Relaxed structures from a DFT study of Al substituting for Ni at the coincidence interface of Si-terminated NiSi2(111) with Ti-terminated TiN(111)

They can include metastable forms and reference structures, such as a clean host or a free molecule. Learned potentials proposed many of the starting structures, and made any amorphous part.

A slab (AlN36Ni34Si70Ti48, net moment 6.1 μB), relaxed in r2SCAN with the first 45 atoms held:
189
Lattice="9.52 3.2978 0 -7.616 6.5957 0 0 0 36.29" pbc="T T F"
N 3.157 1.159 12.534
N 0.295 1.735 12.628
N 5.086 3.35 12.628
N -3.527 4.989 12.628
N -2.555 2.259 12.672
N 7.907 2.807 12.701
N 2.234 3.922 12.666
N -0.645 4.449 12.701
N -6.39 5.574 12.666
N 4.113 6.116 12.701
N 1.253 6.656 12.745
N -1.605 7.173 12.666
Ti 4.711 1.685 13.67
Ti 1.925 2.243 13.67
Ti -4.781 6.147 13.67
Ti -0.062 0.108 13.814
Ti 3.856 4.473 13.814
Ti -1.939 5.492 13.814
Ti -0.971 2.774 13.925
Ti -3.793 3.373 13.925
Ti 6.619 3.927 13.925
Ti 0.979 4.978 13.91
Ti 2.844 7.257 13.91
Ti -0.063 7.733 13.91
Si 1.121 2.339 15.942
Si 5.196 2.333 15.942
Si -4.462 5.402 15.942
Si 2.997 5.608 15.928
Si -0.526 5.669 15.928
Si 1.288 8.69 15.928
Si -2.555 2.259 15.977
Ni 3.157 1.159 16.403
Ni -0.691 1.114 16.601
Ni -2.496 4.445 16.601
Ni 5.042 4.515 16.601
Ni 1.219 4.474 16.86
Ni 3.159 7.717 16.86
Ni -0.619 7.776 16.86
Si -0.662 3.339 17.449
Si 3.169 3.348 17.356
Si 6.954 3.377 17.449
Si -6.36 6.671 17.356
Si -2.569 6.651 17.356
Si 5.083 6.656 17.449
Si 1.253 6.656 17.575
Al -6.373 5.552 4.435
Ti -0.018 0.058 6.518
Ti 4.75 1.703 6.492
Ti 1.878 2.237 6.485
Ti -0.978 2.802 6.495
Ti -3.844 3.374 6.487
Ti 6.656 3.919 6.495
Ti 3.782 4.465 6.495
Ti 0.943 5.009 6.497
Ti -1.922 5.564 6.494
Ti -4.781 6.101 6.513
Ti 2.839 7.207 6.521
Ti 0.011 7.767 6.49
N 6.332 2.258 7.648
N 3.474 2.811 7.641
N 0.62 3.357 7.649
N 1.567 0.611 7.67
N -1.296 1.165 7.668
N -2.237 3.907 7.652
N -5.095 4.458 7.677
N 5.377 5.013 7.652
N 2.521 5.553 7.668
N -0.329 6.105 7.651
N -3.179 6.657 7.656
N 1.564 8.303 7.679
Ti 3.164 1.16 8.863
Ti 0.291 1.716 8.886
Ti -2.558 2.262 8.889
Ti 7.91 2.813 8.897
Ti 5.065 3.36 8.873
Ti 2.208 3.911 8.876
Ti -0.648 4.457 8.885
Ti -3.503 5.008 8.885
Ti -6.371 5.558 8.894
Ti 4.104 6.104 8.897
Ti 1.254 6.649 8.906
Ti -1.596 7.201 8.876
N 4.757 1.713 10.136
N 1.881 2.265 10.135
N -4.777 6.098 10.142
N -0.04 0.056 10.164
N -0.973 2.809 10.167
N -3.824 3.36 10.167
N 6.643 3.913 10.167
N 3.795 4.475 10.158
N 0.942 5.01 10.17
N -1.901 5.544 10.157
N 2.83 7.205 10.177
N -0.013 7.747 10.17
Ti 1.558 0.603 11.382
Ti 6.358 2.259 11.439
Ti 3.474 2.822 11.38
Ti 0.605 3.382 11.438
Ti -5.107 4.433 11.44
Ti -3.177 6.649 11.382
Ti -1.288 1.156 11.452
Ti -2.234 3.908 11.45
Ti 5.376 5.009 11.451
Ti 2.515 5.563 11.475
Ti -0.324 6.109 11.473
Ti 1.567 8.295 11.475
Si 3.159 1.159 18.836
Si -0.653 1.152 18.946
Si -2.546 4.457 18.946
Si 5.058 4.464 18.945
Si 1.254 4.466 19.095
Si 3.152 7.749 19.095
Si -0.642 7.752 19.095
Ni 3.19 3.333 19.74
Ni -2.589 6.641 19.739
Ni -6.355 6.693 19.735
Ni -0.672 3.334 19.787
Ni 6.956 3.389 19.789
Ni 5.094 6.646 19.789
Ni 1.253 6.654 19.905
Si 5.065 2.241 20.547
Si 1.266 2.267 20.541
Si -4.472 5.56 20.542
Si -2.552 2.258 20.599
Si -0.676 5.544 20.563
Si 3.18 5.538 20.564
Si 1.258 8.882 20.558
Si -0.656 3.345 22.116
Si 3.176 3.347 22.087
Si 6.958 3.371 22.119
Si -2.572 6.647 22.086
Si -6.356 6.675 22.081
Si 5.083 6.651 22.119
Si 1.254 6.656 22.181
Ni 5.066 2.241 22.89
Ni -2.545 2.257 22.939
Ni 1.264 2.271 22.876
Ni -0.673 5.546 22.895
Ni 3.176 5.546 22.897
Ni -4.473 5.554 22.876
Ni 1.257 8.88 22.883
Si -0.632 1.168 23.692
Si 3.149 1.152 23.675
Si 5.067 4.443 23.679
Si -2.574 4.46 23.687
Si 1.252 4.459 23.669
Si -0.644 7.755 23.669
Si 3.151 7.762 23.675
Si 5.054 2.249 25.227
Si 1.255 2.259 25.214
Si -4.466 5.558 25.214
Si -0.661 5.554 25.231
Si 3.162 5.559 25.234
Si 1.256 8.864 25.22
Si -2.547 2.255 25.255
Ni 3.14 1.148 26.006
Ni -0.627 1.155 26.023
Ni 5.062 4.447 25.997
Ni -2.562 4.458 26.007
Ni 1.251 4.462 25.99
Ni -0.652 7.754 25.989
Ni 3.153 7.77 26.007
Si 3.155 3.349 26.768
Si -0.656 3.359 26.776
Si 6.974 3.361 26.77
Si -2.559 6.662 26.773
Si 1.254 6.654 26.771
Si 5.05 6.651 26.771
Si -6.362 6.652 26.925
Si -0.53 1.1 28.413
Si 3.048 1.082 28.403
Si 1.263 4.441 28.371
Si 5.062 4.449 28.355
Si -2.573 4.453 28.379
Si -0.643 7.766 28.37
Si 3.151 7.876 28.402
Ni -0.645 3.348 29.049
Ni 3.164 3.316 29.044
Ni 6.995 3.379 29.045
Ni -2.567 6.655 29.047
Ni 1.259 6.662 29.045
Ni 5.025 6.658 29.047
Si 1.252 2.202 29.786
Si -2.576 2.279 29.754
Si 5.096 2.265 29.756
Si 3.147 5.519 29.753
Si -4.508 5.582 29.783
Si -0.65 5.557 29.771
Si 1.309 8.88 29.78

A slab (N36Ni35Si70Ti48, net moment 7.3 μB), relaxed in r2SCAN with the first 45 atoms held:
189
Lattice="9.52 3.2978 0 -7.616 6.5957 0 0 0 36.29" pbc="T T F"
N 3.157 1.159 12.534
N 0.295 1.735 12.628
N 5.086 3.35 12.628
N -3.527 4.989 12.628
N -2.555 2.259 12.672
N 7.907 2.807 12.701
N 2.234 3.922 12.666
N -0.645 4.449 12.701
N -6.39 5.574 12.666
N 4.113 6.116 12.701
N 1.253 6.656 12.745
N -1.605 7.173 12.666
Ti 4.711 1.685 13.67
Ti 1.925 2.243 13.67
Ti -4.781 6.147 13.67
Ti -0.062 0.108 13.814
Ti 3.856 4.473 13.814
Ti -1.939 5.492 13.814
Ti -0.971 2.774 13.925
Ti -3.793 3.373 13.925
Ti 6.619 3.927 13.925
Ti 0.979 4.978 13.91
Ti 2.844 7.257 13.91
Ti -0.063 7.733 13.91
Si 1.121 2.339 15.942
Si 5.196 2.333 15.942
Si -4.462 5.402 15.942
Si 2.997 5.608 15.928
Si -0.526 5.669 15.928
Si 1.288 8.69 15.928
Si -2.555 2.259 15.977
Ni 3.157 1.159 16.403
Ni -0.691 1.114 16.601
Ni -2.496 4.445 16.601
Ni 5.042 4.515 16.601
Ni 1.219 4.474 16.86
Ni 3.159 7.717 16.86
Ni -0.619 7.776 16.86
Si -0.662 3.339 17.449
Si 3.169 3.348 17.356
Si 6.954 3.377 17.449
Si -6.36 6.671 17.356
Si -2.569 6.651 17.356
Si 5.083 6.656 17.449
Si 1.253 6.656 17.575
Ti -0.02 0.059 6.503
Ti 4.747 1.712 6.5
Ti 1.884 2.261 6.5
Ti -0.971 2.809 6.503
Ti -3.823 3.356 6.503
Ti 6.649 3.91 6.503
Ti 3.792 4.461 6.503
Ti 0.934 5.008 6.506
Ti -1.917 5.554 6.503
Ti -4.777 6.102 6.5
Ti 2.839 7.204 6.506
Ti -0.014 7.756 6.506
N 1.566 0.609 7.652
N -1.289 1.158 7.663
N 6.33 2.256 7.66
N 3.476 2.812 7.652
N 0.62 3.358 7.66
N -2.235 3.905 7.663
N -5.095 4.458 7.659
N 5.379 5.01 7.663
N 2.523 5.561 7.662
N -0.33 6.103 7.662
N -3.187 6.652 7.652
N 1.566 8.303 7.662
Ti 3.157 1.159 8.859
Ti 0.298 1.712 8.882
Ti -2.555 2.259 8.896
Ti 7.915 2.805 8.893
Ti 5.065 3.359 8.882
Ti 2.209 3.914 8.882
Ti -0.648 4.457 8.893
Ti -3.509 5.002 8.881
Ti -6.371 5.556 8.882
Ti 4.108 6.109 8.893
Ti 1.253 6.656 8.902
Ti -1.599 7.199 8.882
N 4.754 1.71 10.137
N 1.881 2.267 10.137
N -4.78 6.096 10.137
N -0.037 0.053 10.159
N -0.97 2.806 10.169
N -3.822 3.358 10.169
N 6.646 3.91 10.169
N 3.795 4.478 10.159
N 0.943 5.013 10.172
N -1.904 5.543 10.159
N 2.83 7.209 10.172
N -0.015 7.746 10.172
Ti 1.559 0.603 11.381
Ti 6.359 2.259 11.44
Ti 3.474 2.821 11.381
Ti 0.604 3.381 11.44
Ti -5.107 4.433 11.44
Ti -3.178 6.649 11.381
Ti -1.287 1.155 11.452
Ti -2.234 3.908 11.452
Ti 5.375 5.009 11.452
Ti 2.515 5.564 11.475
Ti -0.323 6.108 11.475
Ti 1.567 8.294 11.475
Si 3.158 1.159 18.835
Si -0.653 1.152 18.946
Si -2.546 4.458 18.946
Si 5.057 4.464 18.946
Si 1.252 4.466 19.095
Si -0.642 7.753 19.095
Si 3.151 7.751 19.095
Ni 3.188 3.333 19.738
Ni -2.591 6.642 19.739
Ni -6.356 6.694 19.739
Ni -0.673 3.334 19.787
Ni 6.957 3.389 19.787
Ni 5.093 6.648 19.787
Ni 1.253 6.656 19.906
Si 5.064 2.244 20.545
Si 1.264 2.268 20.545
Si -4.473 5.561 20.546
Si -2.555 2.259 20.596
Si -0.678 5.545 20.561
Si 3.18 5.538 20.561
Si 1.257 8.883 20.562
Si -0.66 3.346 22.116
Si 3.173 3.344 22.085
Si 6.96 3.374 22.117
Si -6.357 6.677 22.086
Si -2.574 6.65 22.086
Si 5.078 6.654 22.116
Si 1.254 6.656 22.182
Ni 5.068 2.247 22.885
Ni -2.555 2.26 22.932
Ni 1.259 2.272 22.885
Ni -0.675 5.548 22.891
Ni 3.177 5.541 22.891
Ni -4.473 5.557 22.885
Ni 1.256 8.88 22.891
Si -0.645 1.173 23.688
Si 3.155 1.16 23.671
Si 5.065 4.444 23.688
Si -2.572 4.459 23.689
Si 1.25 4.463 23.671
Si -0.649 7.754 23.671
Si 3.152 7.753 23.671
Si -2.557 2.259 25.246
Si 1.253 2.262 25.22
Si 5.061 2.256 25.22
Si -4.465 5.558 25.22
Si -0.662 5.554 25.226
Si 3.162 5.55 25.226
Si 1.253 8.864 25.226
Ni -0.646 1.165 26.016
Ni 3.155 1.16 26.001
Ni 5.06 4.449 26.017
Ni -2.565 4.461 26.017
Ni 1.249 4.46 26.001
Ni -0.65 7.755 26
Ni 3.153 7.752 26
Si -0.655 3.362 26.792
Si 3.152 3.356 26.79
Si 6.968 3.357 26.792
Si -6.362 6.654 26.79
Si -2.558 6.658 26.79
Si 1.25 6.655 26.788
Si 5.056 6.651 26.792
Si -0.647 1.157 28.379
Si 3.159 1.156 28.372
Si -2.556 4.455 28.38
Si 1.254 4.454 28.372
Si 5.063 4.45 28.379
Si -0.649 7.752 28.371
Si 3.158 7.75 28.371
Ni -0.65 3.357 29.075
Ni 3.156 3.353 29.073
Ni 6.968 3.354 29.074
Ni -6.36 6.65 29.073
Ni -2.554 6.655 29.074
Ni 1.254 6.652 29.072
Ni 5.06 6.651 29.075
Si -2.554 2.256 29.788
Si 1.254 2.255 29.788
Si 5.062 2.257 29.789
Si -4.457 5.553 29.788
Si -0.65 5.556 29.785
Si 3.156 5.552 29.785
Si 1.256 8.85 29.784
